Calculated properties

r²SCAN+rVV10 run on GeBi2SeTe3 (space group R3m), +3.6% biaxial strain in the (11-20) plane finished: lattice strain perpendicular to the (11-20) planes = -1.768 %